Computed values

Crystal, Method, Remark, Result
COH* → CO* + H* on Ru(0001), r2SCAN+rVV10//rev-vdW-DF2, not checked against measurements, reaction energy (each species adsorbed separately) -0.82 eV
Rh_3 cluster on uncovered β-Mo2N(001), PBEsol, "the same calculation in r2SCAN+rVV10 missed its lab check; reactions weren't searched for, so a lower one may exist", "energy of a form that breaks surface bonds, relative to the lowest intact form -0.75 eV"